DFT results

Si(100)-(2×1):H with one H on each dimer atom, etch step (*Si)2(*SiH)SiF + HF(g) → (*Si)2SiF2 + *SiH2 (HF breaking the Si-Si dimer bond; biaxially strained by -2%), periodic surface cell, 1.14 nm² in area by ωB97M-V//r2SCAN+rVV10 (remark: not checked against measurements) => E_ads before reaction (negative = bound) -0.37 eV, reaction energy referenced to the separated reactants -1.56 eV
α-cristobalite SiO2(101) with 4.9 single silanols per nm², reaction O-H* + Ni(acac)2 → O-Ni(acac)* + Hacac (first ligand exchange), 1.63 nm² cell by RPBE//r2SCAN+rVV10 (remark: not checked against measurements) => E_ads before reaction (negative = bound) 0.18 eV, E_rxn (separated products vs. separated reactants) 0.98 eV, reaction energy to the adsorbed product state, referenced to the separated reactants, before desorption 1.10 eV, E_des of the gaseous product -0.12 eV
hydrogen-terminated (100) surface of Si₀.₅Ge₀.₅ (2×1 reconstruction, one H per dimer atom), reaction Si-H* + AlMe2(OiPr) → Si-AlMe(OiPr)* + CH4 (ligand exchange on a hydrogen-ended surface), slab model with a 1.22 nm² lateral cell by HSE06-D3(BJ)//r2SCAN+rVV10 (remark: not checked against measurements; one random arrangement of the alloy) => E_ads before reaction (negative = bound) -0.71 eV, E_rxn (separated products vs. separated reactants) -0.99 eV, reaction energy to the adsorbed product state, referenced to the separated reactants, before desorption -1.22 eV, E_des of the gaseous product 0.23 eV
H-covered Ge(110), reaction SiCl2(g) + H* → SiHCl2* (insertion in a surface bond) at a surface Ge atom, 1.36 nm² cell by ωB97M-V//r2SCAN+rVV10 with a CCSD(T) cluster correction (remark: not checked against measurements) => E_ads before reaction (negative = bound) -0.42 eV, energy of reaction, from isolated reactants to product -2.00 eV